We ran DFT-r2SCAN on TaV2Rh in Ama2 and found that its avg. Bader charge (Ta) is 0.54 e, its avg. Bader charge (V) is 0.71 e and its avg. Bader charge (Rh) is -1.96 e.